* Si hopping along Si⁴⁺-S(for O)-Si⁴⁺ in amorphous SiO2, model B (across 9: Si-O-Si 129°) at -3.9% strain with charge +1: hybrid DFT (HSE06) formation energy (references: atom in bulk crystalline Si, host with the same charge) 1.78 eV, hop reaction energy (EFS − EIS) 0.250 eV, migration barrier 1.62 eV
* F jumping along the 135° Si(II)–O–Si(III) linkage (no. 11) in Si(110)/SiO₂ interface model C with total charge -1: hybrid DFT (HSE06) formation energy (references: atom in bulk crystalline Si, host with the same charge) -1.99 eV, hop reaction energy (EFS − EIS) -0.450 eV, migration barrier 1.24 eV
* S hopping along Si⁴⁺-O-Al(for Si⁴⁺) in amorphous SiO2, model B (across 1: Si-O-Si 114°) at -2.1% strain with charge -1: hybrid DFT (HSE06) formation energy (references: atom in bulk crystalline Si, host with the same charge) 0.73 eV, hop reaction energy (EFS − EIS) -0.310 eV, migration barrier 0.74 eV
* gallium diffusion via Si⁰-Si³⁺-O in the rough Si(001)/SiO₂ interface model (entry 2, d(Si-Si) = 2.27 Å, ∠Si-O-Si = 124°) with a net charge of +1: hybrid DFT (HSE06) formation energy (references: atom in bulk crystalline Si, host with the same charge) -1.20 eV, hop reaction energy (EFS − EIS) 3.79 eV, migration barrier 5.13 eV
* Si⁰ → Si²⁺ → O hop of B in Si(110)/SiO₂ interface model E (entry 21, d_Si-Si = 2.37 Å, θ_Si-O-Si = 134°, q = +1): HSE06 (CP2K, on a learned potential's structure) formation energy (references: atom in bulk crystalline Si, host with the same charge) 1.00 eV
* Na hopping along O-Si⁴⁺-O at a Si(001)/SiO2 interface, model B (around 15: Si-O-Si 143° and 135°) at -1.5% strain with charge +1: hybrid DFT (HSE06) formation energy (references: atom in bulk crystalline Si, host with the same charge) -3.37 eV, hop reaction energy (EFS − EIS) -1.11 eV, migration barrier 0.0400 eV
* Al hopping along Si²⁺-CH2(for O)-Si²⁺ at a thick Si(001)/SiO2 interface, model F (across 12: Si-O-Si 141°) at -0.1% strain with charge +1: hybrid DFT (HSE06) formation energy (references: atom in bulk crystalline Si, host with the same charge) 2.02 eV
* Al hopping along O-Ge(for Si⁴⁺)-O in amorphous SiO2, model A (around 76: Si-O-Si 137° and 158°) with charge +1: hybrid DFT (HSE06) formation energy (references: atom in bulk crystalline Si, host with the same charge) -4.23 eV, hop reaction energy (EFS − EIS) 0.330 eV, migration barrier 1.47 eV
* O–Si(IV)–O diffusion step for phosphorus at the model E interface between Si(111) and SiO₂ (around site 34, Si–O–Si angles of 155° and 145°) in a cell with +3.7% strain and charge +1: HSE06 (CP2K, on a learned potential's structure) formation energy (references: atom in bulk crystalline Si, host with the same charge) 1.82 eV
* Si hopping along Si⁴⁺-O-Si⁴⁺ in amorphous SiO2, model F (across 24: Si-O-Si 131°) with charge +1: hybrid DFT (HSE06) formation energy (references: atom in bulk crystalline Si, host with the same charge) -0.16 eV, hop reaction energy (EFS − EIS) -0.190 eV, migration barrier 0.83 eV
* H hopping along Si⁰-Si¹⁺-O at a thick Si(001)/SiO2 interface, model H (entry 29: Si-Si 2.36 Å, Si-O-Si 145°) with charge +1: hybrid DFT (HSE06) formation energy (references: atom in bulk crystalline Si, host with the same charge) -1.46 eV, migration barrier 1.50 eV